DFT results

Formula  Symmetry  Case  Functional  Remark  off-centre displacement of the As atom at charge +7 [angstrom]
anatase TiO2  I41/amd  As on O's site  HSE  this charge state isn't settled  2.34